With r2SCAN meta-GGA, we obtain for RuNiLaGe2 (I-4m2, no. 119) a compression modulus of 117 GPa.

Calculations on IrCuC4 (Cmmm) (on the lattice of IrCuO4) with r2SCAN meta-GGA yield a D(E) averaged from about 0.2 eV below to about 0.2 eV above EF of 0.368 states/eV per atom.

Calculations on C32H30O8S2 (P-1, no. 2) (external pressure of 0.5 GPa) with PET-OMAD-S+D3(BJ) (machine-learned potential) yield a lowest zone-center optical phonon frequency (negative if imaginary) of 29.85 cm-1.

With HISS, we obtain for AgPd5 (C2/m, no. 12) (+2% (001) biaxial strain) a theoretical VBM–CBM gap of 0.00 eV.